First-principles data

DFT-PBE gives IrO2 in P42/mnm a density of states within about 0.2 eV of the Fermi level of 0.472 states/eV per atom.

DFT-PBEsol predicts that the (0001) surface of gray antimony (Sb) (11.0 Å slab) has a work function of 4.4 eV. Experimentally, Sb (R-3m) has a work function of 4.7 eV.

mBJ predicts that schafarzikite-type NiSb₂O₄ (remark: not the ground state) has a largest spin moment on one atom of 1.777 μB.

DFT-PBE predicts that NaNCO in Cm has a mean electronic relative permittivity of 2.143 and a long-wavelength refractive index (mean over directions) of 1.464.

DFT-PBE gives Nb2AsP in Imm2 (remark: doubtful) a density of states within about 0.2 eV of the Fermi level of 0.170 states/eV per atom and a mean Fermi velocity of 3.113 10⁵ m/s.

DFT-PBE predicts that CoNiGeSi (100) in P2₁ (9.2 Å slab) has a surface energy of 1.1 J/m².

PBEsol+D3 gives Al₂Cu (10-10) in P-3m1 (14.7 Å slab) (remark: doubtful: it includes the strain energy of another functional's geometry) a surface energy of 1.6 J/m².

DFT (LDA) gives corundum-type Ti₂O₃ (0001) (4.7 Å slab) a density of states within about 0.2 eV of the Fermi level of 0.654 states/eV per atom.

HSE06@PBE gives trigonal K₂GeF₆ (10-10) (4.9 Å slab) an ionization energy of 8.9 eV.

DFT-PBEsol predicts that Cr₃Te₂Se (11-20) in P-6m2 (7.6 Å slab) has a surface energy of 0.5 J/m².

PBE+D3(BJ) predicts that a two-dimensional crystal of orthorhombic AgF₂ (2 ML) (remark: doubtful) has a height between the outermost atoms of 4.504 Å.

PBE+D3 gives a neutral Au vacancy in LaAuAl3 in I4mm (25-atom cell) a density of states within about 0.4 eV of the Fermi level of 0.352 states/eV per atom.

DFT-PBE gives ScAlN2 in R-3m a computed widest gap near the Fermi level of 0.769 eV and a computed gap between filled and empty levels of 0.769 eV.

DFT-PBE predicts that GaAlSbBi in P3m1 (biaxially strained by +0.75% in the ordered crystal's own (0001) plane) has a lattice constant a of 4.494 Å and a lattice constant c of 7.334 Å.

DFT-PBEsol predicts that the (110) surface of LiNiCdIn in F-43m (9.0 Å film) has a density of states within about 0.2 eV of the Fermi level of 0.438 states/eV per atom.

DFT (r2SCAN) gives the (110) surface of quaternary Heusler VFeCoAl in F-43m (4.0 Å film) (remark: doubtful) a work function of 4.5 eV.

PBE+D3 gives NaAu₂ in P6₃/mmc (remark: doubtful: it includes the strain energy of another functional's geometry) a formation energy of -0.2 eV per atom.

HSE03 predicts that Li₃AgCl₃Br (100) in I4mm (12.9 Å slab) has an ionization energy of 6.6 eV.

DFT-PBEsol gives RuO2 in I41/amd a density of states within about 0.4 eV of the Fermi level of 0.672 states/eV per atom.

DFT (r2SCAN) predicts that a neutral nitrogen vacancy defect (site 5 of 8) in Hf₂ZrSn₃N₈ in P1 (vs. pure elements, 28 atoms/cell) (remark: doubtful: it includes the strain energy of another functional's geometry) has a formation energy of 1.6 eV.

DFT-PBE predicts that TaTiSi₂ (010) in Cmmm (11.4 Å slab) has a density of states within about 0.2 eV of the Fermi level of 0.614 states/eV per atom.

r²SCAN+D3(BJ) predicts that a sheet of Sn2GeSSe5 in Cm (1 layer) (remark: doubtful) has an electron affinity of 5.5 eV.

DFT-PBEsol predicts that the (10-10) surface of V2WC3 in P-62c (12.8 Å film) has a work function of 4.2 eV.

DFT-PBEsol predicts that neutral interstitial tantalum in ordered Ta₀.₅Nb₀.₅SF₂ in P4/mmm (vs. pure elements, 32 atoms/cell) has a formation energy of 1.6 eV.

PBE+D3(BJ) predicts that InAlO₃ (100) in C2/m (12.8 Å slab) has an ionization energy of 6.8 eV.

DFT (r2SCAN) gives orthorhombic FeB₄ (010) (5.3 Å slab) (remark: doubtful) a work function of 5.9 eV.

MACE-MPA-0 (machine-learned potential) predicts that tetragonal WSi₂ (110) (6.9 Å slab) has a surface energy of 2.0 J/m².

rev-vdW-DF2 predicts that a sulfur substitutional on bromine in RuBr₃ in P6₃/mcm (1 of 18 replaced) has a substitution energy of 0.4 eV.

DFT-PBE predicts that the (10-10) surface of wurtzite InN in P63mc (9.3 Å film) has an electron affinity of 4.8 eV. In the lab, InN (P63mc) shows an electron affinity of 5.8 eV (approximate).

DFT (r2SCAN) predicts that an antimony substitutional on silicon (next to 4 Si and 4 Ti) in ordered Zr₀.₂₅Ti₀.₇₅Si₂ in Amm2 (1 of 24 replaced) has a density of states within about 0.4 eV of the Fermi level of 0.306 states/eV per atom.

DFT-PBE gives a neutral aluminum-on-nickel antisite defect (8-fold site) in Ru₂CoNi₃Al₆ in Cmmm (36 atoms per supercell) a mean outward shift of the defect site's first shell of neighbours of 0.111 Å and a largest shift of a host atom of 0.120 Å.

PBE0@PBE gives a two-dimensional crystal of ordered In₀.₅Ga₀.₅S₀.₅Se₀.₅ in R3m (4 ML) a computed smallest direct gap of 2.116 eV.